DFT results

beta-silicon nitride (P63/m, no. 176), phosphorus dopant on a silicon site, total magnetic moment 1 μB for q = 0 and 0 μB for q = -1, metastable configuration at q = 0 by DD-r2SCAN (remark: one charge is never the lowest (negative U); it has rearranged away from the named sites; such values missed their lab check) → energy released on relaxing charge state 0 from the equilibrium geometry of charge state -1 to its own 2.33 eV, energy released on relaxing charge state -1 from the equilibrium geometry of charge state 0 to its own 2.77 eV
Pca2₁ HfO2 with 3.12% Mg on cation sites, compensated by vacancies on 1.56% of O sites, stress-free, one Hf31MgO63 SQS, homogeneous ferroelectric reversal, oxygen shifting across the cation planes via the Pbcm phase by PBEsol (remark: not checked against measurements) → ΔEsw (switching barrier) 161.7 meV per formula unit, energy of the polarization-reversed state with respect to the starting state, for a fixed dopant arrangement 0.0 meV per formula unit, spontaneous polarization Ps (half the switched charge along c) 66.5 μC cm⁻²
the reaction cyclo[C(CH3)CH2CH2CHCH]* → MeCpH* + H* on Pt(111), MeCpH: 1-methylcyclopentadiene by harmonic transition-state theory on RPBE//rev-vdW-DF2 → log10 k_fwd (s⁻¹) at 200 °C 5.2, log10 k_fwd (s⁻¹) at 300 °C 6.5, log10 k_fwd (s⁻¹) at 400 °C 7.5, common logarithm of the rate constant of the back reaction in s⁻¹ per site, at 300 °C and unit coverages 4.7
a-InGaZnO4 (cooling rate 3 K/ps), O atom (bonded to 2 In, 1 Ga and 1 Zn; 3.91 Å from the defect) at interstitial H (charge -1; as H on metal; nearest metals Zn at 1.6 Å, Ga at 2.0 Å, Zn at 2.2 Å, Zn at 2.8 Å and Ga at 2.9 Å) by HSE06 on r2SCAN geometries (remark: such values missed their lab check; a learned potential made the glass; usually not the lowest form at this charge) → C_Q (e²qQ/h) of ¹⁷O 2.99 MHz